Calculated properties

At the DFT-r2SCAN level, a randomly mixed alloy of Ir0.067Ga0.933As (F-43m, cubic) shows a formation energy from the elements of -0.4 eV/atom.

At the r²SCAN+U level, a randomly mixed alloy of CaMo0.75V0.25O3 (Pnma, orthorhombic) shows a formation energy from the elements of -2.7 eV/atom.

At the r²SCAN+U level, ilmenite-type NiTiO3 shows a formation energy from the elements of -2.5 eV/atom. In experiments on it, the formation enthalpy is -2.4924 eV/atom (298 K).

At the DFT-r2SCAN level, a randomly mixed alloy of Cu2Zn0.25Fe0.75SnS4 (I-42m, tetragonal) shows a formation energy from the elements of -0.5 eV/atom.

At the DFT-r2SCAN level, a randomly mixed alloy of Nb0.5V0.5Pt2 (Immm, orthorhombic) shows a formation energy from the elements of -0.7 eV/atom.

According to r²SCAN+rVV10, a random alloy of ZnSnSb1.792P0.208 (I-42d) has a formation energy from the elements of -0.1 eV/atom.

According to r²SCAN+rVV10, monoclinic La4RuN (C2/m, monoclinic) has a formation energy from the elements of -0.6 eV/atom.

According to DFT-r2SCAN, Ni3(O2)4 (R-3) has a formation energy from the elements of -0.6 eV/atom.

According to DFT-r2SCAN, a randomly mixed alloy of Gd0.75In1.25O3 (Ia-3, cubic) has a formation energy from the elements of -2.5 eV/atom.

According to r²SCAN+rVV10, rhombohedral Zr3NbS8 (R-3m, rhombohedral) has a formation energy from the elements of -1.6 eV/atom.

According to DFT-r2SCAN, a randomly mixed alloy of Er3.75Y1.25Si3 (P63/mcm, hexagonal) has a formation energy from the elements of -0.8 eV/atom.

At the r²SCAN+rVV10 level, monoclinic Ag2CdSnSeS3 (Cm, monoclinic) shows a formation energy from the elements of -0.4 eV/atom.

At the DFT-r2SCAN level, a random alloy of YLaO3 (Ia-3) shows a formation energy from the elements of -3.8 eV/atom.

At the DFT-r2SCAN level, tetragonal Cu3VO4 (I-42m, tetragonal) shows a formation energy from the elements of -1.3 eV/atom.

At the r²SCAN+rVV10 level, trigonal ZnTe (P-3m1, trigonal) shows a formation energy from the elements of -0.4 eV/atom. Experimentally, ZnTe (zincblende, F-43m) has a formation enthalpy of -119.2 kJ/mol (298 K).

According to DFT-r2SCAN, A-site-ordered perovskite CaPd3V4O12 has a formation energy from the elements of -2.0 eV/atom.